First-principles data

| compound | symmetry | case | method | remark | result |
|---|---|---|---|---|---|
| baddeleyite-type hafnium dioxide | - | Sr_Hf-La_Hf associate | PBE0 | the host may rearrange around La_Hf–Sr_Hf(0); the host may rearrange around Sr_Hf(0) | binding energy of the complex (La_Hf⁰ + Sr_Hf⁰ → (La_Hf-Sr_Hf)⁰, positive means attraction) 0.72 eV |
| monoclinic ZrO2 | P21/c | Ca on Zr's site next to Sr on Zr's site | PBE0 | the host may rearrange around Ca_Zr–Sr_Zr(-2); the host may rearrange around Sr_Zr(0) | binding energy of the complex (Ca_Zr²⁻ + Sr_Zr⁰ → (Ca_Zr-Sr_Zr)²⁻, positive means attraction) 0.99 eV |
| ordered Hf₀.₅Zr₀.₅O₂ | Pc | Ta_Hf-La_Hf associate, long-range-ordered alloy | HSE06 | some electrons of La_Hf–Ta_Hf(-5) may be the host's own; La_Hf–Ta_Hf(-5) may not be converged; some electrons of Ta_Hf(-4) may be the host's own | binding energy of the complex (Fermi energy at the conduction band edge, positive means attraction) -0.05 eV |